Computed values

DFT-PBE predicts that HfMoN2 (hafnium molybdenum nitride) [#164] (+2% biaxial strain in the (11-20) plane) has a calculated band gap of 0.00 eV.
HSE06@PBE predicts that NaLiSe2 (sodium lithium selenide) [#156] (P3m1 order with 50% unlike pairs) has a calculated band gap of 1.19 eV.
HSE06@PBE gives the Ru-In compound RuIn3 [#136] (-1.5% uniaxial strain along [110]) a calculated band gap of 0.59 eV.
DFT (LDA) predicts that HfSSe [#156] (-1% biaxial strain in the (0001) plane) has a calculated band gap of 0.24 eV.
DFT-PBEsol predicts that a two-dimensional (2D) nanosheet of VNbSe4 (vanadium niobium selenide) (on the lattice of VNbS4) has a calculated band gap of 0.00 eV.
DFT (LDA) gives Pb3Ti2SnO9 [Pm] a calculated band gap of 2.17 eV.
DFT-PBEsol gives the Ta-W-Mo compound Ta2WMo2 [#69] (+1.5% biaxial strain in the (001) plane) a calculated band gap of 0.00 eV.
DFT-r2SCAN predicts that Sn3Si4Ge7 [#160] (+1% biaxial strain in the (0001) plane) has a calculated band gap of 0.00 eV.
HSE06@PBE predicts that CdGe2I6 [P-3m1] has a calculated band gap of 2.54 eV.
DFT-r2SCAN gives η2-AlCu (started as P-1) a calculated band gap of 0.00 eV. When AlCu (C2/m) is measured, the band gap is 0 eV (metallic, no gap).
DFT-PBE predicts that the In-Y-Li compound InY6Li [#187] (on the lattice of CaY6Li) has a calculated band gap of 0.00 eV.
DFT-r2SCAN gives wurtzite ZnSe [P63mc] (+1.2% biaxial strain in the (10-10) plane) a calculated band gap of 1.62 eV. Experiment gives unstrained ZnSe (wurtzite, P63mc) a band gap of 2.8 eV (300 K, direct).
HSE06@PBE gives MoSeTe [#187] (+2% biaxial strain in the (0001) plane) a calculated band gap of 0.81 eV.
PBE+D3(BJ) gives InGaSSe [P-6m2] a calculated band gap of 0.59 eV.
rVV10 predicts that Be2Hf2AlSb [P-6m2] (+1.6% biaxial strain in the (0001) plane) has a calculated band gap of 0.00 eV.
DFT-PBE predicts that Sc2GaAlN4 (scandium gallium aluminum nitride) [#44] has a calculated band gap of 0.77 eV.
DFT-HSE06 predicts that a sheet of Pt3SSe5 has a calculated band gap of 2.09 eV.
DFT (LDA) predicts that Ni9Sn2Sb [I4/mmm] (+3% uniaxial strain along [100]) has a calculated band gap of 0.00 eV.
DFT-PBE gives B12PbSn [#123] (at 6 GPa) a calculated band gap of 0.88 eV.
DFT-PBE predicts that Cs2LiInCl6 (cesium lithium indium chloride) [#166] has a calculated band gap of 3.06 eV.
HSE06@PBE predicts that MgCdHgSe3 (magnesium cadmium mercury selenide) [#156] has a calculated band gap of 1.09 eV.
DFT-PBEsol predicts that GeBi2SeTe3 [#44] (at 3 GPa) has a calculated band gap of 0.00 eV.
revPBE+U gives DyRh3C (dysprosium rhodium carbide) [#221] a calculated band gap of 0.00 eV.
DFT-PBEsol predicts that SrCaZr2O6 (strontium calcium zirconium oxide) [#123] (on the lattice of SrCaTi2O6) has a calculated band gap of 3.44 eV.